DFT results

TASK gives PdSeBr (C2/m, No. 12) a mean electron effective mass of 0.53 m_e.
rVV10 predicts that C2F3N (Cmc21) (at 3 GPa) has a mean electron effective mass of 1.90 m_e.
LAK predicts that Ag₂SrS₂ (I4₁/amd, No. 141) (+1.5% uniaxial strain parallel to [100]) has a mean electron effective mass of 0.30 m_e.
r2SCAN+D4 gives CS₁₄ (R3̄m, No. 166) (at 6 gigapascals) a mean electron effective mass of 0.60 m_e.
HSE06+D3 gives C₁₈H₈N₄O₂ (C2/m, No. 12) (remark: doubtful) a mean electron effective mass of 1.38 m_e.
HSE06 gives GaAuNa₂F₆ (C2/m, No. 12) (at the lattice parameters of Ag₂AuGaF₆) a mean electron effective mass of 0.77 m_e.
TASK predicts that La₂CCl₂ (P3̄m1, No. 164) has a mean electron effective mass of 0.66 m_e.
r²SCAN gives NaCdAsO4 (I-4) a mean electron effective mass of 0.44 m_e.
SG4 gives Ti₃S₅Te (P31m, No. 157) (at the lattice parameters of Hf₃S₅Te) (remark: doubtful: the gap is so narrow that the bands may be inverted) a mean electron effective mass of 1.34 m_e.
EV93 gives Cd₂Sn₃S₅ (R3m, No. 160) a mean electron effective mass of 0.31 m_e.
r²SCAN gives La₂NaO₃H (Immm, No. 71) a mean electron effective mass of 0.87 m_e.
HSE06+D3(BJ) gives C₉H₅N (P1̄, No. 2) ((010)-plane biaxial strain: -1.5%) (remark: doubtful) a mean electron effective mass of 1.28 m_e.